DFT results

When a Zn atom (bonded to 4 O at 1.98 to 2.03 Å) in amorphous In-Zn oxide (In:Zn = 1:3) (defect-free, quenched sample 2) is calculated with HSE06 on r2SCAN geometries (remark: such values missed their lab check; a learned potential made the glass), the quadrupole coupling C_Q of ⁶⁷Zn is 16.8 MHz.
When a Zn atom (bonded to 5 O at 1.96 to 2.21 Å) in a-In–Ga–Zn–O with cation ratio In:Ga:Zn = 3:1:2 (defect-free, melt-quenched sample 6) is calculated with r2SCAN with semicore states (remark: such values missed their lab check; a learned potential made the glass), the quadrupole coupling C_Q of ⁶⁷Zn is -19.3 MHz.
When a Zn atom (bonded to 4 O; 3.01 Å from the defect) at interstitial H (charge -1; as H on metal; nearest metals Zn at 1.6 Å, Ga at 1.9 Å, Zn at 2.7 Å, Zn at 3.0 Å and Zn at 3.6 Å) in am-InGaZnO4 is calculated with r²SCAN (remark: such values missed their lab check; a learned potential made the glass; usually not the lowest form at this charge), the quadrupole coupling C_Q of ⁶⁷Zn is 19.1 MHz and the field-gradient asymmetry η is 0.30.
We ran LAK on r2SCAN geometries on a Zn atom (bonded to 4 O; 2.47 Å from the defect) at interstitial H (charge +1; as a hydroxyl; nearest metals Ga at 2.5 Å, Zn at 2.5 Å, Zn at 2.5 Å, Zn at 2.6 Å and Zn at 2.9 Å) in amorphous In-Ga-Zn oxide (In:Ga:Zn = 1:1:4) (remark: such values missed their lab check; a learned potential made the glass) and found that its quadrupole coupling C_Q of ⁶⁷Zn is -20.8 MHz.